Computed values

- trigonal Ag-Au-Cu-Bi compound AgAuCuBi in P3m1, constrained to the AgAuCuSn lattice: PBE density of states within about 0.2 eV of the Fermi level 0.316 states/eV per atom
- L12 Ru3Nb in Pm-3m: PBEsol density of states within about 0.2 eV of the Fermi level 1.102 states/eV per atom, mean Fermi velocity 4.840 10⁵ m/s, shear modulus (Hill average) 148.0 GPa, Young's modulus (Hill average) 380.7 GPa, elastic constant C11 435.9 GPa, elastic constant C12 227.7 GPa
- trigonal strontium mercury tin oxide SrHg2SnO5 in P3m1: MS2 (remark: doubtful) density of states within about 0.2 eV of the Fermi level 0.071 states/eV per atom
- tetragonal W-Zn-Al compound W2ZnAl in P4/mmm: SCAN density of states within about 0.2 eV of the Fermi level 0.613 states/eV per atom, mean Fermi velocity 5.611 10⁵ m/s
- trigonal Sn2WS2Se4 in P3m1: LDA density of states within about 0.2 eV of the Fermi level 0.217 states/eV per atom
- trigonal Rh-Al compound RhAl in P3m1: r²SCAN density of states within about 0.2 eV of the Fermi level 0.642 states/eV per atom, mean Fermi velocity 5.131 10⁵ m/s, shear modulus (Hill average) 68.87 GPa, Young's modulus (Hill average) 180.6 GPa, elastic constant C11 269.3 GPa, elastic constant C12 98.33 GPa
- tungsten telluride WTe2, freestanding sheet, biaxial in-plane strain ε = +0.8%: WC density of states within about 0.2 eV of the Fermi level 0.159 states/eV per atom
- CuCd in Pm-3m, on the lattice of CuZn: PBEsol density of states within about 0.2 eV of the Fermi level 0.216 states/eV per atom, mean Fermi velocity 14.92 10⁵ m/s
- fluorite-type CoSi2 in Fm-3m, -1.5% (111) biaxial strain: PBEsol density of states within about 0.2 eV of the Fermi level 0.334 states/eV per atom, mean Fermi velocity 7.588 10⁵ m/s, energy relative to the unstrained cell 6.623 meV/atom, mean in-plane stress, positive in tension -5.549 GPa
- orthorhombic MnGeSSe in Pmn21: rev-vdW-DF2 density of states within about 0.2 eV of the Fermi level 0.196 states/eV per atom, spin polarisation near the Fermi level 6.51 %, largest spin moment on one atom 4.281 μB
- Au2AgSn in P-6m2, +1% biaxial strain in the (0001) plane: LDA density of states within about 0.2 eV of the Fermi level 0.477 states/eV per atom, energy relative to the unstrained cell 0.499 meV/atom, mean in-plane stress, positive in tension 0.158 GPa
- monoclinic Ag-Cu-Ni-Sn compound Ag2Cu3NiSn2 in Pm, +3% [001] uniaxial strain, lateral dimensions fixed: r²SCAN density of states within about 0.2 eV of the Fermi level 0.349 states/eV per atom
- tetragonal niobium oxide NbO2 in I41/amd: RPBE density of states within about 0.2 eV of the Fermi level 0.269 states/eV per atom
- orthorhombic platinum nickel silicide PtNiSi2 in Pmn21, -2.4% (001) biaxial strain: SCAN density of states within about 0.2 eV of the Fermi level 0.302 states/eV per atom
- hexagonal rhenium tungsten sulfide ReWS4 in P-6m2: PBE density of states within about 0.2 eV of the Fermi level 0.583 states/eV per atom
- hexagonal VSiC2 in P63mc, constrained to the TaSiC2 lattice: LAK density of states within about 0.2 eV of the Fermi level 0.528 states/eV per atom